Simulation summary

Crystal	Space group	Case	Functional	Remark	Substitutional energy [eV]
germanium-III	-	substitutional Mn impurity (site 1 of 2), 1 out of 48	PBEsol	-	1.87
Al7N4P3	Cm	Se substituting for P (site 3 of 3), 1 in 6	LDA	doubtful: it includes the strain energy of another functional's geometry	0.38
yttrium oxyorthogermanate	C2/c, monoclinic	Cu substitutional on Ge, 1 out of 4	PBEsol	-	6.26
Na2PdS2	Cmc2_1, orthorhombic	Pb substitutional on Na (7-fold site), 1 out of 12	r2SCAN+SOC	-	2.31